crystal; space group; functional; result
IrPd₃Se₈; R3̄m, #166; r²SCAN+rVV10; V/N 21.6 Å3/atom
Ta₆Mn₂Zn₃O₂₀; P1, #1; r²SCAN+U; "hole eff. mass (20° from bc-plane normal) 5.6 m₀; hole mass along an axis tilted 24° from [11̄1] 7.3 m₀; effective mass of holes at 20° to the b-axis 16 m₀"
SnTe₂; R3̄m, #166; r²SCAN+rVV10; "bare intraband plasma frequency ħω_p 2.73 eV; minimum principal-axis bare plasma energy ħω_p,min 2.47 eV; lowest-energy plasmon 15.62 eV; plasmonic figure of merit −ε′/ε″ at 633 nm 0.00; solar absorptance at zero transmittance 50 %; light transmittance τv of a 10 nm layer 38 %"
NpScLi₂O₆; R3, #146; r2SCAN; "NN Li–O separation 1.99 Å; NN Np–O separation 2.01 Å; NN Sc–O separation 2.08 Å"
Cu₂GeTe₃; P1, #1; r²SCAN+rVV10; DOS at EF with SOC 0.19 per eV per atom
CoFe₆; I4/mmm, #139; r2SCAN; magnetic moment at the Co site 1.90 Bohr magnetons
Ir₅WSc₂B₂; P4/mbm, #127; r2SCAN; "DOS at EF with SOC 0.53 per eV per atom; atomisation energy per atom including spin-orbit effects 6.69 eV per atom"
InTlFr₂F₆; Fm3̄m, #225; r2SCAN; V/N 21.6 Å3/atom
Ga₂MgGeO₆; C2/c, #15; r2SCAN; "hole effective mass mh* at 23° from the (001) normal 5.1 m₀; hole effective mass along [101̄] 8.0 m₀"
AlTe; R3m; r²SCAN+rVV10; "pressure derivative of the band gap -219 meV/GPa; calculated bandgap volume deformation potential αV 4.76 eV; calculated direct-gap volume deformation potential aV 0.31 eV; bulk modulus B 21.7 GPa"
InNi₉La₂; Cmmm, #65; r2SCAN; V/N 14.9 Å3/atom
GdHO; F4̄3m, #216; r2SCAN; net spin moment 0.00 μB/atom